Computed values

| Crystal | Case | Theory | Fe-P distance (center to ligand) [Å] | P-Fe-P angle [degrees] |
|---|---|---|---|---|
| gaseous Fe(PF3)2⁺ | quartet, cation of: bis(trifluorophosphine)iron | ωB97X-D3(BJ) | 2.302 | 180 |